First-principles data

Calculations on hexagonal Ag1 Cu1 La2 Si2 (space group P$\bar{6}$m2) with DFT (r2SCAN) yield a volume of 22.6 A^3/atom.
With EAM (force field), we obtain for ZrNi3 (space group Fmmm) a frequency of the highest optical mode at Γ in the computed cell of 322.3 cm-1.
With optPBE-vdW, we obtain for monoclinic Pt1 S1 Se1 (space group C2/m) (remark: without LO-TO splitting) a top zone-centre optical mode of 312 cm-1.
Calculations on Zr8Pd (space group I4/mmm) with optB88-vdW yield a density of electronic states g(E) within roughly 0.2 eV on either side of the Fermi level of 1.389 states/eV per atom.